InAs, Ba-for-In substitution, under the most favorable growth conditions for the defect
functional: r2SCAN+rVV10 with HSE06 band edges
remark: further charges may be stable
formation energy with Fermi level at valence band top (charge +1): 2.28 eV
formation energy with Fermi level at valence band top (charge 0): 2.53 eV
formation energy with Fermi level at valence band top (charge -1): 3.25 eV

CdSnAs0.5P1.5 (I-42d), random alloy
functional: r2SCAN+rVV10
mean nearest neighbour distances (Cd–As): 2.64 Å
mean nearest neighbour distances (Cd–P): 2.57 Å
mean nearest neighbour distances (Sn–As): 2.60 Å
mean nearest neighbour distances (Sn–P): 2.52 Å

LaSb3Te6 (P21/m), missing Sb atom, on the 2e position, fractional coordinates 0.61, 0.25, 0.14
functional: HSE06
transition level above valence band (+1/-1): 0.13 eV
transition level below conduction band (+1/-1): 0.71 eV
transition level above valence band (-1/-3): 0.36 eV
transition level below conduction band (-1/-3): 0.47 eV

ZrF4 (P21/c), Sb-for-Zr substitution
functional: r2SCAN with HSE06 band edges
zero phonon line (hole capture at charge -1): 4.11 eV
relaxation energy (hole capture at charge -1): 1.60 eV
mean phonon energy (hole capture at charge -1): 62 meV
lower bound on the Huang Rhys factor (hole capture at charge -1): 25.6
classical barrier to nonradiative capture (hole capture at charge -1): 0.99 eV
emission peak if radiative (hole capture at charge -1): 2.51 eV